Calculated properties

compound  symmetry  theory  remark  ΔE_f [eV per atom]
SbGaS2Te  Imm2, no. 44  PBEsol  -  -0.16
La2ScAl3O9  Cmmm  LAK  doubtful: it includes the strain energy of another functional's geometry  -3.49